Computed values

compound	case	functional	remark	result
amorphous HfO2 with 6.7 OH per nm²	surface Hf atom (bonded to 6 O; 3.3 Å below the surface's top heavy atom; one of 4 alike)	PBEsol ΔSCF on r2SCAN+rVV10 geometries	its lab check passed, but had no case like this; one small patch, and a learned potential made the glass; less sure for a transition metal in a compound	core-level Hf 4f7/2 binding-energy shift (relative to the substrate's own line) 0.26 eV
dried amorphous SiO2, with strained, exposed Si and 1.4 free OH per nm²	Hf atom (bonded to 4 N, and to O of the surface) of intact adsorbed Hf(NEtMe)4, coverage 0.69 per nm²	HSE06 ΔSCF on r2SCAN+rVV10 geometries	not checked against measurements; one small patch, and a learned potential made the glass; the surface is metastable, as it has a lower form; at best metastable, as a reacted form is lower; less sure for a transition metal in a compound	core-level Hf 4f7/2 binding-energy shift (relative to Hf bonded to 4 N in gaseous Hf(NEtMe)4) 1.49 eV